First-principles data

compound & symmetry & system & method & remark & formation enthalpy [eV] \\
\hline
NaCl-type InP & - & In(P)⁰, In-rich limit, 32-atom supercell & vdW-DF & doubtful: it includes the strain energy of another functional's geometry & 0.89 \\
cubic ordered Cs0.25K0.75I0.25Br0.75 & No. 221 & Va(Cs)⁰, pure-element reservoirs, 32-atom supercell & GGA-PBEsol & - & 4.85 \\
rock-salt PbTe & - & Va(Te)⁰, Te-rich limit, 32-atom supercell & rev-vdW-DF2 & doubtful: it includes the strain energy of another functional's geometry & 2.10 \\
trigonal ordered In0.25Ga0.75S & No. 156 & Va(S)⁰ (site 4 of 4), pure-element reservoirs, 32-atom supercell & r²SCAN & doubtful: it includes the strain energy of another functional's geometry & 3.35 \\
Hf4CN3 & Pm-3m & neutral H interstitial, 32-atom cell, from the pure elements & r²SCAN & - & 1.66 \\
alpha-Ge & - & H(i)⁰, pure-element reservoirs, 32-atom supercell & GGA-PBEsol & - & 1.50 \\
orthorhombic Mo2 Si6 W1 & No. 21 & Va(Si)⁰ (next to 4 Mo, 5 Si and 1 W), pure-element reservoirs, 36-atom supercell & GGA-PBEsol & - & 1.59 \\
cubic ordered In0.75Ga0.25N & No. 215 & Va(In)⁰, pure-element reservoirs, 32-atom supercell & PET-OMat-S (machine-learned potential) & - & 5.84 \\
trigonal ordered MoS1.5Se0.5 & No. 156 & Mo(S)⁰ (site 3 of 3), pure-element reservoirs, 24-atom supercell & optB88-vdW & doubtful: it includes the strain energy of another functional's geometry & 5.15 \\
WSSe & P3m1 & neutral W vacancy (site 1 of 4), 36-atom cell, from the pure elements & PET-OMat-S+D3(BJ) (machine-learned potential) & - & 4.92 \\
rhombohedral ordered In0.5Al0.5P0.5As0.5 & No. 160 & P(In)⁰, pure-element reservoirs, 28-atom supercell & GGA-PBEsol & doubtful: it includes the strain energy of another functional's geometry & 1.65 \\
antiperovskite Ti3TlN & - & Va(Tl)⁰, pure-element reservoirs, 35-atom supercell & r²SCAN & doubtful: it includes the strain energy of another functional's geometry & 2.29 \\
L10 FePd & - & Pd(Fe)⁰, +1.2% biaxial (001) strain, 32-atom supercell, Fe-rich conditions & SevenNet-l3i5 (machine-learned potential) & - & 0.48 \\
CsCl-type TiZn & - & Ti(Zn)⁰, Zn-rich limit, 32-atom supercell & MACE-MPA-0 (machine-learned potential) & - & 0.96 \\
rhombohedral Cl12 Cs4 Ge1 Ti1 & No. 166 & O(i)⁰, pure-element reservoirs, 36-atom supercell & r²SCAN & doubtful: it includes the strain energy of another functional's geometry & 0.42 \\
cubic Cd1 O4 Sc2 & No. 227 & Va(Sc)⁰, pure-element reservoirs, 28-atom supercell & GGA-PBEsol & - & 13.53 \\
cubic As4 Cu3 Mg3 & No. 215 & Va(Mg)⁰, pure-element reservoirs, 40-atom supercell & PET-MAD-S 1.6 (machine-learned potential) & - & 1.96 \\
tetragonal Ag1 Be4 Li3 P4 & No. 107 & Va(P)⁰ (site 1 of 3), pure-element reservoirs, 24-atom supercell & GGA-PBE & - & 2.16 \\
trigonal Al3 Au1 Co1 & No. 156 & Va(Al)⁰ (9-fold site), pure-element reservoirs, 30-atom supercell & GGA-PBE & doubtful: it includes the strain energy of another functional's geometry & 2.08 \\
ZrNbW2N4 & Pmm2 & neutral H interstitial, 32-atom cell, from the pure elements & r²SCAN & doubtful: it includes the strain energy of another functional's geometry & 1.63 \\
monoclinic Al2 Ga2 Ge1 O8 & No. 12 & O(i)⁰, pure-element reservoirs, 39-atom supercell & r2SCAN+D3(BJ) & doubtful: it includes the strain energy of another functional's geometry & 2.52 \\
trigonal Fe1 Mn1 Ni1 & No. 156 & Va(Ni)⁰, pure-element reservoirs, 27-atom supercell & GGA-PBEsol & doubtful & 2.06 \\
orthorhombic In1 N6 Sc2 Y3 & No. 25 & N(i)⁰, pure-element reservoirs, 24-atom supercell & GGA-PBEsol & - & 1.85 \\
Fe2B & I4/mcm & neutral Fe-on-B antisite, 24-atom cell, Fe-rich & r²SCAN & doubtful: it includes the strain energy of another functional's geometry & 3.28 \\
orthorhombic B8 Os1 Ru3 & No. 38 & Va(Ru)⁰ (site 2 of 2), pure-element reservoirs, 36-atom supercell & r²SCAN & doubtful: it includes the strain energy of another functional's geometry & 3.47 \\
trigonal Ni1 P1 Pd1 & No. 157 & Ni(Pd)⁰, pure-element reservoirs, 27-atom supercell & MACE-MPA-0 (machine-learned potential) & - & 0.01 \\
trigonal C3 Ge1 Si3 Sn1 & No. 156 & Si(Sn)⁰, pure-element reservoirs, 32-atom supercell & GGA-PBEsol & - & -2.07 \\
trigonal Ge5 Si6 Sn1 & No. 156 & Va(Ge)⁰ (site 1 of 5), pure-element reservoirs, 36-atom supercell & GGA-PBEsol & doubtful: it includes the strain energy of another functional's geometry & 2.34 \\
cubic RhSi & No. 198 & Va(Rh)⁰, Si-rich limit, 32-atom supercell & GGA-PBEsol & doubtful: it includes the strain energy of another functional's geometry & 0.24 \\
HfZrGe2O8 & I-4 & neutral Ge vacancy (site 1 of 2), 24-atom cell, from the pure elements & r²SCAN & - & 11.18 \\
SnSi3O8 & C2 & neutral O vacancy (site 2 of 4), 24-atom cell, from the pure elements & SCAN & doubtful: it includes the strain energy of another functional's geometry & 5.49 \\
RbKSn2O3 & R-3m & neutral K-on-Rb antisite, under +1% of biaxial strain in the (0001) plane (on the ordered crystal's own axes), 28-atom cell, from the pure elements & MACE-MPA-0 (machine-learned potential) & - & -0.12 \\